- Ta3Al3Bi4 (space group Cm, monoclinic): r2SCAN+rVV10 mean atomic volume 24 Å^3/atom